* In1 Si1 Te1 [#166], Br-on-Te substitution (BrTe), under the most favorable growth conditions for the defect: r²SCAN+rVV10 with HSE06 band edges (remark: further charges may be stable) E$_{form}$ (E$_F$ at midgap) 0.47 eV
* CaTi4(PO4)6 [R-3], (10-14) surface, ending in O over Ti2O3, O and PO: r2SCAN Δz of surface O (positive away from the slab center) 0.00 Å
* Ba1 S4 Si1 Sr1 (010) [#11], outermost layer half a layer of S, subsurface BaSrSiS$_2$: r²SCAN+rVV10 energy of occupied surface states above the valence band maximum 0.18 eV, mean of the two principal surface stresses (tension positive) 0.1 N/m
* zinc-blende Ge$_{0.5}$Si$_{0.5}$, Cu-on-Si substitution (CuSi): r²SCAN with HSE06 band edges (remark: further charges may be stable) transition level ε(1-/0) measured from the VBM 0.38 eV, transition level ε(1-/0) measured down from the CBM 0.71 eV, transition level ε(2-/1-) measured from the VBM 0.87 eV, transition level ε(2-/1-) measured down from the CBM 0.23 eV